DFT results

crystal & theory & remark & thermochemical onset at 0 K [eV] \\
\hline
gas-phase dissociative ionization e⁻ + MgEt(NH2) → Mg(NH2)⁺ + C2H5 + 2 e⁻ & r²SCAN-D4//ωB97X-D3(BJ) & not checked against measurements & 9.28 \\